Simulation summary

| formula | system | theory | remark | apparent activation energy relative to the separated reactants [eV] | E_TS − E_IS, with the adsorbed state as initial state (IS) [eV] | ΔE_TS, inhibited minus uninhibited surface, each at its best site [eV] |
|---|---|---|---|---|---|---|
| bare W(110) slab | reaction Hf(NMe2)4 → C8H23HfN4* + H* (by C-H scission; Hf(NMe2)4 = tetrakis(dimethylamido)hafnium) at a full inhibitor layer of butanoic acid (bound by nPrCOOH → C4H7O* + O* + ½ H2; 4.0 per nm²), 1.48 nm² cell | rev-vdW-DF2//r²SCAN+rVV10 | not checked against measurements; an unconfirmed saddle | 0.10 | 0.87 | 3.13 |